Within PBE+U, Gd2Ni3GeSi [P21/c] is found to have an a of 6.728 Å, a b of 6.101 Å, a cell parameter along the c axis of 12.12 Å and a lattice parameter β (conventional cell) of 90.60 degrees.